DFT results

Compound & Space group & Method & Remark & Cd₃ZnTe₄–Hg₃ZnTe₄ mixing energy (Pm endmembers as reference) [meV atom⁻¹] \\
\hline
Cd2HgZnTe4 & Pm & SCAN+rVV10 & doubtful: it includes the strain energy of another functional's geometry & 2.018 \\